CuAu-I ordered In₀.₅Ga₀.₅As (space group P4̄m2) | LDA (remark: without LO-TO splitting) | ω_max(Γ) 245 cm⁻¹
ordered TaMoSe₀.₅Te₃.₅ (space group Pm), +0.75% biaxial strain parallel to (001) | optB88-vdW | theoretical bandgap energy 0.00 eV
LaNi2Ge2 (space group I4/mmm), +0.5% uniaxial strain along [001] | LDA | volume per atom 16.6 Å3/atom
SrTiO₃ (space group Amm2), +1.5% uniaxial strain parallel to [001] | PBE | lattice parameter a 3.912 Å | lattice parameter b 5.592 Å | unit-cell edge length c 5.696 Å | mass density 4.890 g/cm³ | average nearest-neighbor distance 2.051 Å | minimum first-shell coordination distance d_min of Sr 2.674 Å; vs experimental value: unstrained SrTiO3 (perovskite, Pm-3m): density 5.12 g/cm³ (from unit-cell volume)
Si₇C (space group P3m1), +1.6% [112̄0] uniaxial strain, lateral dimensions fixed | rev-vdW-DF2 | density of states at the Fermi level 0.058 states/eV per atom
MnFeNi6 (space group P4/mmm), at 10 GPa | LDA | net magnetization 1.14 μ_B/atom
SrSnHf₂O₆ (space group P4/mmm) | SevenNet-l3i5 (machine-learned potential) | second-order elastic constant C44 58.24 GPa | polycrystalline Poisson's ratio ν (Hill average) 0.291 | longitudinal acoustic velocity (polycrystalline average) 5.927 km s⁻¹ | aggregate shear-wave velocity V_S 3.220 km s⁻¹ | Debye temperature Θ_D from the average sound velocity 441.6 K
HgSnSe₂ (space group R3̄m) | PET-OMat-S (machine-learned potential) | enthalpy of formation -0.25 eV atom⁻¹
Cd3SeTe2 (space group P3m1), +1% uniaxial strain along [1-100] | PBE | volume per atom 34.2 Å3/atom
Mg2SnBr6, sheet, +3% biaxial strain in its plane | SevenNet-0 (machine-learned potential) | strain-induced change in total energy 7.975 meV/atom | average in-plane stress (tensile positive) 0.844 N/m
LaSb₂ (space group Cmce), +2.4% biaxial strain parallel to (001) | PET-OMat-S (machine-learned potential) | volume per atom 31.6 Å3/atom
NaBiS₂ (space group P4/mmm) | PBE | mass density 5.278 g/cm³ | average nearest-neighbor distance 2.779 Å | lattice parameter a 4.094 Å | unit-cell edge length c 5.559 Å | average of the 6 shortest interatomic distances from the S site 2.856 Å
w-InN, [112̄0]–[0001] shear strain: +2.25% | r2SCAN+D3(BJ) | frequency of the lowest Γ-point optical mode (negative values denote imaginary frequencies) 86.33 cm⁻¹
ordered Al₀.₅In₀.₅N (space group P4̄m2), with the lattice vectors of AlGaN₂ | r2SCAN | electron effective mass 0.24 m₀
PtGe₃S₂Se₂ (space group Imm2) | PBE | density of states within about 0.2 eV of the Fermi energy 0.286 states/eV per atom
ordered WSe₀.₅Te₁.₅ (space group P3m1) | r2SCAN+rVV10 (remark: doubtful: it includes the strain energy of another functional's geometry) | enthalpy of formation -0.18 eV atom⁻¹
TiSi₃O₈ (space group P6̄m2), P6̄m2-ordered, unlike-pair fraction 30% | MACE-MPA-0+D3(BJ) (machine-learned potential) | enthalpy of formation -2.95 eV atom⁻¹
Cs2Pb2Br3I3 (space group Pmmm), at 0.5 GPa | r2SCAN | orientationally averaged effective hole mass (harmonic average) 0.147 m₀
Pt₂Al₃ (space group P3̄m1), ε_biax = -2.4% in the (0001) plane, all other strains zero | MACE-MPA-0 (machine-learned potential) | frequency of the lowest Γ-point optical mode (negative values denote imaginary frequencies) 114.0 cm⁻¹
CrTaO₄ (space group I4₁md), +3% biaxial strain parallel to (001) | PBE | largest local magnetic moment (spin contribution) 2.987 μ_B
ordered KNaSi₀.₂₅Ge₀.₇₅As₂ (space group C2), -2.4% biaxial strain parallel to (001) | PBE0@PBE | theoretical bandgap energy 2.08 eV
WSn₂ (space group P6₄22) | r2SCAN | volume per atom 19.4 Å3/atom
CaFeO2 (space group P4/mmm) | WC | longitudinal acoustic velocity (polycrystalline average) 7.109 km s⁻¹ | aggregate shear-wave velocity V_S 4.228 km s⁻¹ | Debye temperature Θ_D from the average sound velocity 617.3 K
LiZrPt₂ (space group Fm3̄m), P = 2 GPa | PET-OMAD-S (machine-learned potential) | volume per atom 15.7 Å3/atom